First-principles data

rev-vdW-DF2 run on CH3CHI adsorbed on Rh(111) precovered with 9.9 CO per nm², 1.01 nm² cell (remark: the layer rearranges into a higher form than its reference, and a lower one may exist; an adsorbed state may be short-lived) finished: shortest C–Rh bond length between adsorbate and surface = 2.09 angstrom, shortest I–Rh bond length between adsorbate and surface = 2.68 angstrom, longest intra-adsorbate C-H bond length = 1.10 angstrom, C-C bond length of the adsorbed species = 1.51 angstrom, adsorbate C–I bond length = 2.19 angstrom
LAK on r²SCAN geometries run on H-substituted cubic SrTiO₃ (Pm-3m) ([H] = 6.2×10²⁰ cm⁻³, 1.23% of O sites), periodic charge-neutral doping, pristine r2SCAN lattice constants, SOC not included (remark: not checked against measurements) finished: Fermi energy above the conduction band edge for jellium doping of the pure host to the same electron density = 0.109 eV
DD-r²SCAN run on zinc-blende InP (F4̄3m), defect pair of a phosphorus-site vacancy and indium-site silicon, energetically preferred configuration in each charge state finished: algebraically smallest eigenvalue of P_ij, the elastic dipole tensor, in the 0 charge state (positive if the crystal expands) = -20.5 eV, middle principal value of the elastic dipole tensor P_ij at q = 0 (positive = expands the crystal) = -13.2 eV, maximum eigenvalue of the elastic dipole tensor P_ij for q = 0 (positive = expansive) = -1.6 eV
PBEsol run on hydroxylated α-Al2O3(0001), with 15.3 bridging OH per nm², band of the bend of OH bonded to two Al (mixed with the bend of OH bonded to two Al and Ti; the 2nd highest in wavenumber of 3 such; one mode per cell) at the reacting site after the step O-SiMe3* + TiCl4 → O-TiCl3* + SiMe3Cl (earlier: SiMe3(NMe2) binds at O-H and loses NMe2 as HNMe2), 1.4 nm² cell (remark: not checked against measurements; the product may have lower forms; less sure, as it couples to atoms that were held) finished: per-cell infrared absorption intensity for light polarized normal to the surface = 24 km/mol
r2SCAN run on NiSi (Pnma), interstitial H paired with Pt substituting for Ni, MnP-type structure, 96-site supercell, separation 2.18 Å, 1 shared host neighbour, H with 2 Ni and 2 Si neighbours (remark: not checked against measurements) finished: pair binding energy (positive when binding is favorable) = -0.219 eV
TASK on r²SCAN geometries run on InGaZnO₄ in the R3m structure with 11.1% Te occupancy of the Ga positions (dopant density 1.4×10²¹ cm⁻³), crystalline, separate Ga and Zn layers, periodic dopants (q = 0, site sym. m), undoped r2SCAN cell, w/o SOC (remark: not checked against measurements; another form is close in energy, and other methods may prefer it) finished: theoretical Ē_IB,maj − E_VBM of the lowest in-gap impurity band = 0.24 eV, theoretical bottom of the lowest majority-spin dopant-induced band in the gap, with respect to the VBM = 0.04 eV, theoretical top of the lowest majority-spin impurity band in the gap above the valence band edge = 0.30 eV, filling fraction of the lowest in-gap impurity band in the majority spin channel = 100 %, tellurium share of the lowest majority-spin impurity-derived band in the band gap = 20 %, percentage of the lowest majority-spin in-gap impurity band on the neighbors of Te = 53 %
HSE06+D3(BJ)//r²SCAN+rVV10 run on 4-atom Nb cluster on the bare, p(2×2)-reconstructed Si(100) surface with buckled dimers, unreacted adsorbed state (remark: the same calculation in r2SCAN+rVV10 missed its lab check; an atom lies within the surface; may include a change of the surface itself; the flat form isn't level) finished: total energy difference, heaped or upright configuration minus flat-lying configuration = 1.95 eV
r²SCAN with semicore states run on a-In-Ga-O (cation ratio In:Ga = 3:1), O atom (bonded to 2 In and 1 Ga at 1.82 to 2.17 Å) (the higher in coupling of 2 such), quenched structure 6, no defects (remark: such values missed their lab check; a learned potential made the glass) finished: ¹⁷O quadrupolar coupling constant C_Q = 6.24 MHz